Computed values

AlB2-type B2Sc (under an applied pressure of 6 GPa) was studied in DFT (r2SCAN), where its resistivity times mean free path, ρλ (in the basal plane) equals 9.707 10⁻¹⁶ Ω m² and its resistivity times mean free path, ρλ (along c) equals 11.87 10⁻¹⁶ Ω m².

α-Ti (P63/mmc) (-0.8% biaxial strain in the (0001) plane) was studied in DFT (PBE), where its resistivity times mean free path, ρλ (in the basal plane) equals 13.02 10⁻¹⁶ Ω m², its resistivity times mean free path, ρλ (along c) equals 9.917 10⁻¹⁶ Ω m², its energy relative to the unstrained cell equals 1.437 meV/atom and its mean in-plane stress, positive in tension equals -1.572 GPa.

B2 CuZn (-2% (111) biaxial strain) was studied in DFT (r2SCAN), where its resistivity times mean free path, ρλ (in the basal plane) equals 6.973 10⁻¹⁶ Ω m² and its resistivity times mean free path, ρλ (along c) equals 7.056 10⁻¹⁶ Ω m².

Within DFT (r2SCAN), VNbCN (R3m) is found to have a resistivity times mean free path, ρλ (in the basal plane) of 7.892 10⁻¹⁶ Ω m² and a resistivity times mean free path, ρλ (along c) of 16.58 10⁻¹⁶ Ω m².